Computed values

Q: What does HSE06 + spin-orbit coupling give for conduction electrons in orthorhombic InAlSeS2 (space group Cmc21, #36)?
A: The maximum PF/τ at 300 K is 4.8 ×10¹⁰ W/(m K² s), the maximum PF/τ at 600 K is 14 ×10¹⁰ W/(m K² s) and the maximum PF/τ at 900 K is 25 ×10¹⁰ W/(m K² s).

Task: estimate the r2SCAN+U result for monoclinic Ag2NiInF8 (space group P2/m, #10).
Answer: u_rms(In) along a at 298 K 0.120 Å, r.m.s. amplitude of vibration of indium parallel to the b axis at 298 K 0.089 Å, r.m.s. amplitude of thermal vibration of In along the c-axis at T = 298 K 0.116 Å, u_rms(F) along a at 298 K 0.173 Å, r.m.s. amplitude of vibration of fluorine parallel to the b axis at 298 K 0.126 Å and r.m.s. amplitude of thermal vibration of F along the c-axis at T = 298 K 0.167 Å

Q: What does r²SCAN give for Na3Cd2SbO6 (space group C2/m)?
A: The u_rms(Sb) along a at 298 K is 0.059 Å, the r.m.s. amplitude of vibration of antimony parallel to the b axis at 298 K is 0.059 Å, the r.m.s. amplitude of thermal vibration of Sb along the c-axis at T = 298 K is 0.070 Å, the u_rms(O) along a at 298 K is 0.080 Å, the r.m.s. amplitude of vibration of oxygen parallel to the b axis at 298 K is 0.079 Å and the r.m.s. amplitude of thermal vibration of O along the c-axis at T = 298 K is 0.084 Å.

Q: What does r²SCAN give for YMg2Cr3S8 (space group R-3m)?
A: The r.m.s. amplitude of thermal vibration of Y along the c-axis at T = 298 K is 0.085 Å, the root-mean-square displacement of yttrium perpendicular to the c axis at 298 K is 0.105 Å, the r.m.s. amplitude of thermal vibration of Mg along the c-axis at T = 298 K is 0.100 Å, the root-mean-square displacement of magnesium perpendicular to the c axis at 298 K is 0.095 Å, the r.m.s. amplitude of thermal vibration of Cr along the c-axis at T = 298 K is 0.083 Å and the root-mean-square displacement of chromium perpendicular to the c axis at 298 K is 0.079 Å.

Q: What does r²SCAN give for half-Heusler TaRuSb?
A: The maximum phonon frequency is 293 cm^-1, the ω_LO,max at Γ is 293 cm^-1, the phonon band centre is 170 cm^-1, the equivalent Debye temperature for the first phonon frequency moment is 326 K, the largest frequency gap in the phonon band structure is 13 cm^-1 and the ZPE is 31.6 meV per atom.

Task: estimate the r²SCAN result for tetragonal SrAu4Cd2 (space group I4/mmm, #139).
Answer: electrical resistivity along the a axis at 300 K 12 uOhm cm and c-axis resistivity at 300 K 18 uOhm cm

Q: What does r²SCAN give for tetragonal Y2AgAu3Al4 (space group P-4m2, #115)?
A: The resistivity ρ at 300 K is 17.0 uOhm cm.

Q: What does r²SCAN give for rhombohedral NaBa3TaO6 (space group R-3c, #167)?
A: The Na phonon band center is 205 cm^-1, the Ba phonon band center is 107 cm^-1, the Ta phonon band center is 172 cm^-1 and the O phonon band center is 358 cm^-1.